Calculated properties

Q: What does DD-PBE0 on HSE06 geometries give for a Zn substitutional neighboring a Zn substitutional in diamond cubic Si (Fd3̄m) (-1 charge state, S = 1/2, approximate C2h symmetry) (remark: probably depends on the cell's size)?
A: The net spin on all the Si atoms is 0.89 electrons and the net spin on all the Zn atoms is 0.11 electrons.

Q: What does DFT-r2SCAN give for an In atom (bonded to 5 O; 3.29 Å from the defect) at interstitial H (charge +1; as a hydroxyl; nearest metals Zn at 2.6 Å, Ga at 2.7 Å, In at 2.7 Å, Zn at 2.7 Å and Zn at 2.8 Å) in amorphous InGaZnO4 (cooled at 270 K/ps) (remark: such values missed their lab check, which had only other elements; a learned potential made the glass)?
A: The quadrupole coupling C_Q of ¹¹⁵In is -176 MHz and the field-gradient asymmetry η is 0.64.

Task: estimate the transition-state theory on r2SCAN+rVV10 result for butylphosphonic acid adsorbed on amorphous SiO₂ film surface with an areal OH density of 4.1/nm² (surface cell area 1.45 nm², p = 10 Pa) (remark: not checked against measurements; one patch of a glass that a learned potential made; the slab has a lower form).
Answer: log10 of the equilibrium fractional coverage by the intact molecule, ignoring reactions (250 °C) -1.5

Q: What does optB88-vdW//r2SCAN+rVV10 give for the reaction Hf(NEtMe)4 → C12H31HfN4* + H* (by C-H scission; Hf(NEtMe)4 = tetrakis(ethylmethylamido)hafnium) at a full inhibitor layer of ethanol (bound by EtOH → C2H5O* + ½ H2; 5.7 per nm²), less one molecule per cell, on pristine Ru(0001) (1.57 nm² supercell) (remark: not checked against measurements)?
A: The transition-state energy (relative to the separated reactants) is 0.04 eV, the activation barrier (from the adsorbed state) is 1.02 eV, the shift of the transition-state energy by the inhibitor (inhibited less uninhibited surface, each at its best site) is 2.66 eV and the reaction energy (from the separated reactants to the adsorbed products) is -0.58 eV.